Computed values

With HSE06@PBE, we obtain for CdZnS2 (Cm) (+1% uniaxial strain along [001], other dimensions held) a calculated Eg^dir of 2.488 eV.

Calculations on 4H-SiC (P63mc) (started as P63mc (form 1)) with r²SCAN yield a calculated Eg^dir of 3.790 eV. Measurements on SiC (cubic, F-43m) find a smallest direct gap of 6.0 eV (300 K).